crystal & symmetry & system & functional & remark & result \\
\hline
4H-SiC & P63mc & interstitial C, net spin 2 μB at charge 0 and 1 μB at charge -1, in a metastable form at charge -1 & r²SCAN & the spin is unsure; such values missed their lab check & emission width at 0 K (hole capture at charge -1) 0.40 eV \\
monoclinic HfO2 & P2_1/c, #14 & nearest-neighbor Al_Hf–H_i pair, total magnetic moment 1 μB for q = -1 and 0 μB for q = -2, metastable configuration at q = -1 & HISS & one charge is never the lowest (negative U); it has rearranged away from the named sites; one vibration describes it poorly; the host also self-traps holes; such values missed their lab check & emission width at 0 K (hole capture at charge -2) 0.58 eV \\
monoclinic ZrO2 & - & Rh_Zr, spin state with total moment 1 μB for defect charge 0 and 0 μB for defect charge -1 & HSE06 & the host also self-traps holes; such values missed their lab check & emission width at 0 K (hole capture at charge -1) 0.50 eV \\
wurtzite GaN & P6_3mc, #186 & Cu_Ga, spin state with total moment 2 μB for defect charge 0 and 1 μB for defect charge -1 & DD-r²SCAN & such values missed their lab check & emission width at 0 K (electron capture at charge 0) 0.39 eV; emission width at 0 K (hole capture at charge -1) 0.36 eV \\
hafnon (HfSiO4) & - & Va_Si, total magnetic moment 1 μB for q = -3 and 0 μB for q = -4, metastable configuration at q = -3 & r²SCAN & one charge is never the lowest (negative U); an unsure charge correction; such values missed their lab check & emission width at 0 K (electron capture at charge -3) 0.47 eV; emission width at 0 K (hole capture at charge -4) 0.45 eV \\
β-Si3N4 & - & nearest-neighbor Va_N–Va_Si pair, N site in a shell of 3 Si, mean radius 1.73 Å, charge states +1 and 0 with net moments of 2 μB and 1 μB respectively & HISS & such values missed their lab check & emission width at 0 K (electron capture at charge +1) 0.64 eV \\
wurtzite AlN & - & Va_Al, spin state with total moment 3 μB for defect charge 0 and 2 μB for defect charge -1 & HSE06 & such values missed their lab check & emission width at 0 K (hole capture at charge -1) 0.50 eV \\
alpha-quartz SiO2 & - & Pt_i, total magnetic moment 1 μB for q = -1 and 0 μB for q = -2, metastable configuration at q = -2 & HISS & one charge is never the lowest (negative U); such values missed their lab check & emission width at 0 K (hole capture at charge -2) 0.54 eV \\
beta-Ga2O3 & C2/m, #12 & N_O, O site in a shell of 3 Ga, mean radius 1.91 Å, charge states +4 and +3 with net moments of 1 μB and 0 μB respectively & HSE06 & it has rearranged away from the named sites; the same atoms are lower as another defect; one charge is never the lowest (negative U); the spin is unsure; such values missed their lab check & emission width at 0 K (electron capture at charge +4) 0.57 eV \\
diamond cubic Si & - & nearest-neighbor Pt_Si–Na_i pair, spin state with total moment 1 μB for defect charge 0 and 0 μB for defect charge -1 & DD-r²SCAN & the spin is unsure; such values missed their lab check & emission width at 0 K (hole capture at charge -1) 0.12 eV \\
corundum (Al2O3) & - & Au_i, total magnetic moment 0 μB for q = +1 and 1 μB for q = 0, metastable configuration at q = +1 & DD-r²SCAN & one charge is never the lowest (negative U); such values missed their lab check & emission width at 0 K (electron capture at charge +1) 0.63 eV; emission width at 0 K (hole capture at charge 0) 0.61 eV \\
hexagonal La2O3 & - & Zn_La, spin state with total moment 1 μB for defect charge -2 and 0 μB for defect charge -3 & DD-r²SCAN & one charge is never the lowest (negative U); the host also self-traps holes; such values missed their lab check & emission width at 0 K (hole capture at charge -3) 0.46 eV \\
MgO & Fm-3m & P on O's site, net spin 1 μB at charge +4 and 0 μB at charge +3 & r²SCAN & it has rearranged away from the named sites; one charge is never the lowest (negative U); an unsure charge correction; such values missed their lab check & emission width at 0 K (electron capture at charge +4) 0.70 eV \\